Calculated properties

When CdH6Si in R-3 is calculated with PET-MAD-S 1.6 (machine-learned potential), the formation energy per atom is 0.19 eV/atom.